Simulation summary

compound	space group	theory	magnetic moment [μB per atom]
BiPtSe	P213	r2SCAN+rVV10	0.0